Within r2SCAN, Zr3As (space group I-4, #82) (in the unit cell of Zr3Sb) is found to have a nearest-neighbor distance averaged over all atoms of 2.867 Å and a ⟨d⟩ from the As site to its 9 NNs of 2.958 Å.

Within r2SCAN, YNiLi (space group Pmma, #51) (in the unit cell of YNiCu) is found to have a nearest-neighbor distance averaged over all atoms of 2.468 Å and a ⟨d⟩ from the Li site to its 3 NNs of 2.364 Å.

Within r2SCAN, YAgAl (space group P63/mmc) (on the lattice of YZnAl) is found to have a nearest-neighbor distance averaged over all atoms of 2.751 Å and a ⟨d⟩ from the Ag site to its 3 NNs of 2.555 Å.

Hf5Ga3 (space group P63/mcm, #193) (+1.6% equibiaxial strain in (0001), other strain components zero) was studied in r2SCAN, where its nearest-neighbor distance averaged over all atoms equals 2.780 Å, its distance from gallium to the closest atom in its first coordination shell equals 2.761 Å and its distance from Ga to its farthest first-shell neighbor equals 3.337 Å.

TiAg2Al5 (space group I4/mmm, #139) (in the unit cell of TiCo2Al5) was studied in r2SCAN, where its nearest-neighbor distance averaged over all atoms equals 2.621 Å and its ⟨d⟩ from the Ag site to its 12 NNs equals 2.672 Å.

Within HSE06, CdAl4As2P2S (space group Pm, #6) (+1.5% equibiaxial strain in (001), other strain components zero) is found to have a nearest-neighbor distance averaged over all atoms of 2.410 Å, a distance from arsenic to the closest atom in its first coordination shell of 2.460 Å and a distance from As to its farthest first-shell neighbor of 2.590 Å.

ZrZn2 (space group Fd-3m, #227) (in the unit cell of ZrCo2) was studied in r2SCAN, where its nearest-neighbor distance averaged over all atoms equals 2.557 Å and its ⟨d⟩ from the Zn site to its 6 NNs equals 2.418 Å.

C2H12F6N6Ti (space group C2/m, #12) (+2.4% equibiaxial strain in (001), other strain components zero) was studied in HSE06+D3, where its nearest-neighbor distance averaged over all atoms equals 1.259 Å, its distance from titanium to the closest atom in its first coordination shell equals 1.875 Å and its distance from Ti to its farthest first-shell neighbor equals 1.876 Å.

Within HSE06, thortveitite-type zinc pyrovanadate ([010]–[100] shear strain: +5.4%) is found to have a nearest-neighbor distance averaged over all atoms of 1.744 Å, a distance from oxygen to the closest atom in its first coordination shell of 1.656 Å and a distance from O to its farthest first-shell neighbor of 1.739 Å.

Within PBEsol, CdZrN2 (space group I41/amd, #141) (in the unit cell of MgZrN2) is found to have a nearest-neighbor distance averaged over all atoms of 2.146 Å and a ⟨d⟩ from the Cd site to its 6 NNs of 2.303 Å.

Within PBEsol, CoZrNi2Si4 (space group Pmm2) (on the lattice of CoPtNi2Si4) is found to have a nearest-neighbor distance averaged over all atoms of 2.213 Å and a ⟨d⟩ from the Zr site to its 10 NNs of 2.687 Å.

Within r2SCAN, CaPdPO6 (space group P312, #149) (-3.6% equibiaxial strain in (0001), other strain components zero) is found to have a nearest-neighbor distance averaged over all atoms of 1.773 Å, a distance from phosphorus to the closest atom in its first coordination shell of 1.678 Å and a distance from P to its farthest first-shell neighbor of 1.678 Å.

orthorhombic lanthanum titanium trioxide ([010]–[001] shear strain: +2.25%) was studied in r2SCAN, where its nearest-neighbor distance averaged over all atoms equals 2.102 Å, its distance from lanthanum to the closest atom in its first coordination shell equals 2.469 Å and its distance from La to its farthest first-shell neighbor equals 2.753 Å.

In2Al4P3Bi3 (space group P3m1, #156) (in the unit cell of In2Al4P3Sb3) was studied in r2SCAN, where its nearest-neighbor distance averaged over all atoms equals 2.492 Å and its ⟨d⟩ from the Bi site to its 4 NNs equals 2.709 Å.

Within HSE06+D3, AlS2 (space group P-1, #2) (in the unit cell of GaS2) is found to have a nearest-neighbor distance averaged over all atoms of 2.195 Å and a ⟨d⟩ from the Al site to its 4 NNs of 2.280 Å.

Within r2SCAN, Ni2Ge2TeSe (space group P21, #4) (in the unit cell of Pt2Ge2TeSe) is found to have a nearest-neighbor distance averaged over all atoms of 2.540 Å and a ⟨d⟩ from the Ni site to its 6 NNs of 2.568 Å.

Within r2SCAN, W2Fe6SiGe3 (space group I4mm, #107) (+2.4% equibiaxial strain in (001), other strain components zero) is found to have a nearest-neighbor distance averaged over all atoms of 2.468 Å, a distance from germanium to the closest atom in its first coordination shell of 2.413 Å and a distance from Ge to its farthest first-shell neighbor of 2.507 Å.

Ga4AlP2As3 (space group Imm2, #44) (+2.4% equibiaxial strain in (010), other strain components zero) was studied in r2SCAN, where its nearest-neighbor distance averaged over all atoms equals 2.443 Å, its distance from gallium to the closest atom in its first coordination shell equals 2.410 Å and its distance from Ga to its farthest first-shell neighbor equals 2.490 Å.

Within HSE06, powellite (calcium molybdate) (+1.6% equibiaxial strain in (100), other strain components zero) is found to have a nearest-neighbor distance averaged over all atoms of 1.887 Å, a distance from calcium to the closest atom in its first coordination shell of 2.491 Å and a distance from Ca to its farthest first-shell neighbor of 2.530 Å.

Within HSE06, BaTl2Se2O8 (space group R-3m, #166) ([0001]–[11-20] shear strain: +1.8%) is found to have a nearest-neighbor distance averaged over all atoms of 1.903 Å, a distance from oxygen to the closest atom in its first coordination shell of 1.639 Å and a distance from O to its farthest first-shell neighbor of 1.643 Å.

Within PBEsol, CaCuFeGe2 (space group I-4m2, #119) (+2.4% equibiaxial strain in (001), other strain components zero) (remark: not the ground state) is found to have a nearest-neighbor distance averaged over all atoms of 2.581 Å, a distance from calcium to the closest atom in its first coordination shell of 3.216 Å and a distance from Ca to its farthest first-shell neighbor of 3.296 Å.

ordered Ba0.5Sr0.5Ge2 (space group P2/m, #10) (in the unit cell of BaSrSi4) was studied in r2SCAN, where its nearest-neighbor distance averaged over all atoms equals 2.710 Å and its ⟨d⟩ from the Ge site to its 3 NNs equals 2.510 Å.

Within r2SCAN, TiNb2Ge2 (space group P4/mbm, #127) (in the unit cell of TiNb2Si2) is found to have a nearest-neighbor distance averaged over all atoms of 2.541 Å and a ⟨d⟩ from the Ge site to its 9 NNs of 2.614 Å.

Within r2SCAN, Ba3ScTi2O9 (space group P-3m1, #164) (in the unit cell of Ba3ScMn2O9) is found to have a nearest-neighbor distance averaged over all atoms of 2.120 Å and a ⟨d⟩ from the Ti site to its 6 NNs of 1.954 Å.

Within HSE06, ScAl2BN4 (space group P2/m, #10) (in the unit cell of GaAl2BN4) is found to have a nearest-neighbor distance averaged over all atoms of 1.853 Å and a ⟨d⟩ from the Sc site to its 6 NNs of 2.100 Å.

Within r2SCAN+D3(BJ), LaGeTe3 (space group P-31m) (on the lattice of LaSiTe3) is found to have a nearest-neighbor distance averaged over all atoms of 2.692 Å and a ⟨d⟩ from the Ge site to its 4 NNs of 2.553 Å.

Within PBEsol, MnCo2Al (space group Fm-3m) (+1.5% biaxial strain in the (001) plane, other dimensions held) is found to have a nearest-neighbor distance averaged over all atoms of 2.460 Å, a distance from aluminum to the closest atom in its first coordination shell of 2.460 Å and a distance from Al to its farthest first-shell neighbor of 2.460 Å.

Ag7Cd (space group Fmmm, #69) (in the unit cell of Ag7In) was studied in r2SCAN, where its nearest-neighbor distance averaged over all atoms equals 2.913 Å and its ⟨d⟩ from the Cd site to its 12 NNs equals 2.937 Å.

Within r2SCAN+rVV10, Ge6SnSe8 (space group R-3, #148) ([1-100]–[0001] shear strain: +1.2%) is found to have a nearest-neighbor distance averaged over all atoms of 2.538 Å, a distance from tin to the closest atom in its first coordination shell of 2.723 Å and a distance from Sn to its farthest first-shell neighbor of 2.726 Å.

Mg2Hg2SSe3 (space group R3m) (+1.5% uniaxial strain along [1-100], other dimensions held) was studied in HSE06, where its nearest-neighbor distance averaged over all atoms equals 2.577 Å, its distance from selenium to the closest atom in its first coordination shell equals 2.588 Å and its distance from Se to its farthest first-shell neighbor equals 2.682 Å.

Within rev-vdW-DF2, ZnHgSe2 (space group P21/m) (on the lattice of ZnHgS2) is found to have a nearest-neighbor distance averaged over all atoms of 2.445 Å and an average distance from the Se site to the atoms in its nearest-neighbour shell of 2.550 Å.

Within r2SCAN, ScNi2Si3 (space group I4/mmm, #139) ([100] axis strained by +3%, remaining dimensions unchanged) is found to have a nearest-neighbor distance averaged over all atoms of 2.359 Å, a distance from scandium to the closest atom in its first coordination shell of 2.906 Å and a distance from Sc to its farthest first-shell neighbor of 3.071 Å.